First-principles data

[GFN1-xTB (tight binding)] SnSi7C2 (space group #8), neutral C vacancy (V_C) (next to 2 Si), 30-atom supercell: density of states within about 0.4 eV of the Fermi energy = 0.246 states/eV per atom
[PBEsol] θ-Al2Cu, Mn substituting for Cu (Mn_Cu), x_Mn = 12.5%: density of states within about 0.4 eV of the Fermi energy = 0.414 states/eV per atom, spin polarization around the Fermi energy = -6.77 %, total magnetization of the cell = 1.288 Bohr magnetons, highest spin moment of any atom = 1.279 Bohr magnetons
[HSE06] CaMnIn4Se8 (space group #160), S substituting for Se (S_Se) (next to 4 In), 1 out of 16: density of states within about 0.4 eV of the Fermi energy = 0.096 states/eV per atom, spin polarization around the Fermi energy = 94.09 %, total magnetization of the cell = 9.973 Bohr magnetons, highest spin moment of any atom = 4.574 Bohr magnetons
[r2SCAN+SOC] Nb2S (space group C2/m), N substituting for S (site 1 of 2), 1 in 12: density of states within about 0.4 eV of the Fermi energy = 0.535 states/eV per atom
[PBEsol] MgCdTe2 (space group #12), neutral Mg-on-Cd antisite defect (Mg_Cd), 48-atom supercell (remark: doubtful: the average over energy may be far from the value at the Fermi level itself, and can even change the other way): density of states within about 0.4 eV of the Fermi energy = 0.315 states/eV per atom
[optPBE-vdW] BaCu8P4 (space group #2): density of states within about 0.4 eV of the Fermi energy = 0.317 states/eV per atom
[SG4] Ni3Zn4 (space group #176), Au substituting for Zn (Au_Zn) (next to 9 Ni and 3 Zn), 1 out of 16: density of states within about 0.4 eV of the Fermi energy = 0.615 states/eV per atom
[rMS-RPBEl] Zr4CoCu3 (space group #25): density of states within about 0.4 eV of the Fermi energy = 0.972 states/eV per atom
[N12] Hf2Cu3Ga (space group Fmmm), neutral Hf-on-Cu antisite (site 2 of 2), 36-atom cell: density of states within about 0.4 eV of the Fermi energy = 0.696 states/eV per atom
[HSE06] Y8ZnP3Te4 (space group #166), Se substituting for P (Se_P), 1 out of 6: density of states within about 0.4 eV of the Fermi energy = 0.337 states/eV per atom
[v2-sregTM] SrCuO2 (space group Cmcm): density of states within about 0.4 eV of the Fermi energy = 0.181 states/eV per atom
[vdW-DF-C09] Y5ScPt6 (space group #12): density of states within about 0.4 eV of the Fermi energy = 0.590 states/eV per atom
[TM] trigonal barium disilicide, neutral Si-on-Ba antisite defect (Si_Ba), 27-atom supercell: density of states within about 0.4 eV of the Fermi energy = 0.336 states/eV per atom
[r2SCAN] Ta3Ru (space group #123), Au substituting for Ru (Au_Ru), 1 out of 8: density of states within about 0.4 eV of the Fermi energy = 0.559 states/eV per atom
[r2SCAN] Zr2Ag (space group #139): density of states within about 0.4 eV of the Fermi energy = 0.657 states/eV per atom
[HSE06] tantalum disilicide (TaSi2) (space group #151), Fe substituting for Si (Fe_Si), 1 out of 18: density of states within about 0.4 eV of the Fermi energy = 0.239 states/eV per atom, spin polarization around the Fermi energy = -6.24 %, total magnetization of the cell = 3.601 Bohr magnetons, highest spin moment of any atom = 3.315 Bohr magnetons
[LDA] Ti3Cr2Si3 (space group #193), neutral Si vacancy (V_Si), 32-atom supercell (remark: doubtful: the average over energy may be far from the value at the Fermi level itself, and can even change the other way): density of states within about 0.4 eV of the Fermi energy = 0.781 states/eV per atom
[LDA] ZrCu4Zn (space group #216), neutral Cu vacancy (V_Cu), 24-atom supercell: density of states within about 0.4 eV of the Fermi energy = 0.416 states/eV per atom
[optB88-vdW] HfZr2Se3Te3, Sb substituting for Te (site 3 of 3) in a sheet, 1 in 9: density of states within about 0.4 eV of the Fermi energy = 0.213 states/eV per atom
[HSE06] gold (Au) (space group #12): density of states within about 0.4 eV of the Fermi energy = 0.239 states/eV per atom
[r2SCAN] La2Pd6BSn (space group #12), neutral Kr in an interstitial position (Kr_i), 30-atom supercell: density of states within about 0.4 eV of the Fermi energy = 0.430 states/eV per atom
[r2SCAN] Ti5Rh3 (space group #229), Co substituting for Rh (Co_Rh), 1 out of 12: density of states within about 0.4 eV of the Fermi energy = 1.060 states/eV per atom
[r2SCAN] hexagonal palladium silicide, Mn substituting for Si (Mn_Si) (site 1 of 2), x_Mn = 16.7%: density of states within about 0.4 eV of the Fermi energy = 0.305 states/eV per atom, spin polarization around the Fermi energy = 3.85 %, total magnetization of the cell = 4.781 Bohr magnetons, highest spin moment of any atom = 4.253 Bohr magnetons
[PBEsol] Y2Nb2C3 (space group #2), neutral C vacancy (V_C) (next to 3 Nb and 3 Y), 35-atom supercell: density of states within about 0.4 eV of the Fermi energy = 0.529 states/eV per atom